First-principles data

Si2GeSn [Pmm2] (+2% biaxial strain in the (001) plane) was studied in LDA, where its atomic volume equals 24 Å³/atom. Within HSE06, Cs$_4$V$_2$S$_5$ [Cm] is found to have a maximum atom-resolved spin moment of 1.593 μB.